Calculated properties

At the DFT-r2SCAN level, V₃AuC₂ (space group P6₃/mmc, No. 194) shows a real part ε_1 of the complex permittivity for 633 nm light of -6.6 and an ε″(633 nm) of 24.

According to r2SCAN+rVV10, SrGaAs (space group Pnma, No. 62) has a real part ε_1 of the complex permittivity for 633 nm light of 15 and an ε″(633 nm) of 13.

According to DFT-r2SCAN, TmCo3B2 (space group P6/mmm) has a real part ε_1 of the complex permittivity for 633 nm light of -1.6 and an ε″(633 nm) of 20.

At the DFT-r2SCAN level, LaRu₂Ga₂ (space group I4/mmm, No. 139) shows a real part ε_1 of the complex permittivity for 633 nm light of -2.5 and an ε″(633 nm) of 31.

According to r2SCAN+rVV10, LiSnN (space group C2/m) has a real part ε_1 of the complex permittivity for 633 nm light of 8.5 and an ε″(633 nm) of 7.6.

At the r2SCAN+rVV10 level, Zn₃InSb₃ (space group R3̄, No. 148) shows a real part ε_1 of the complex permittivity for 633 nm light of 8.2 and an ε″(633 nm) of 17.

At the DFT-r2SCAN level, Pd₄Te₃Se₂ (space group C2/m, No. 12) shows a real part ε_1 of the complex permittivity for 633 nm light of -16 and an ε″(633 nm) of 18.

According to DFT-r2SCAN, hafnium tin carbide MAX phase has a real part ε_1 of the complex permittivity for 633 nm light of 3.4 and an ε″(633 nm) of 16.

According to DFT-r2SCAN, Ru₂ZnB (space group Cmcm, No. 63) has a real part ε_1 of the complex permittivity for 633 nm light of 7.3 and an ε″(633 nm) of 22.

At the DFT-r2SCAN level, LaYPdCu (space group Amm2, No. 38) shows a real part ε_1 of the complex permittivity for 633 nm light of -2.1 and an ε″(633 nm) of 14.

According to DFT-r2SCAN, BaIrSn (space group P2₁/c, No. 14) has a real part ε_1 of the complex permittivity for 633 nm light of 1.7 and an ε″(633 nm) of 12.

At the DFT-r2SCAN level, La₂RhPd₃P₄ (space group P4̄m2, No. 115) shows a real part ε_1 of the complex permittivity for 633 nm light of 1.7 and an ε″(633 nm) of 15.